## AlOs (Pm-3m), substitutional In on the Al site
DFT (r2SCAN) results
remark: not checked against measurements
solution energy of In relative to bulk In and bulk Al: 2.61 eV

## AlTi2N (P63/mmc), Pt interstitial
optB86b-vdW on r2SCAN geometries results
remark: not checked against measurements
E_sol(Pt) vs. bulk Pt: 0.28 eV

## TaN (tantalum(III) nitride) (P-6m2), substitutional Au on the N site, chemical potentials bounded by the elemental phases or spontaneous vacancy formation, competing compounds not considered
optB86b-vdW on r2SCAN geometries results
remark: not checked against measurements; may not be converged with the cell's size
heat of solution of bulk gold at the Ta-rich limit: 9.14 eV
heat of solution of bulk gold at the N-rich limit: 11.81 eV

## an extra Hf atom in amorphous Ta50N32O18, relaxed from the largest voids, mean over sites
DFT (r2SCAN) results
remark: not checked against measurements; a learned potential made the glass
solution energy with bulk hafnium as the reference state: -1.25 eV

## ZrB2 (zirconium boride) (P6/mmm), substitutional Hf on the Zr site
optB86b-vdW on r2SCAN geometries results
remark: not checked against measurements; may not be converged with the cell's size
solution energy of Hf relative to bulk Hf and bulk Zr: 0.04 eV

## RhAl (Pm-3m), Cd on Rh's site
PBEsol on r2SCAN geometries results
remark: not checked against measurements; may not be converged with the cell's size
solution energy of Cd relative to bulk Cd and bulk Rh: 3.66 eV

## Nb (Im-3m), interstitial B, most stable site, B next to 6 Nb, B taken from B2H6 with release of H2
PBEsol on rescaled r2SCAN geometries results
remark: the same calculation in r2SCAN missed its lab check on heats of solution
heat of solution without zero-point correction: 0.21 eV
energy of dissolution (r2SCAN ZPVE included): -0.11 eV

## AlSc (Pm-3m), substitutional Y on the Al site
DFT (r2SCAN) results
remark: not checked against measurements
solution energy of Y relative to bulk Y and bulk Al: 1.73 eV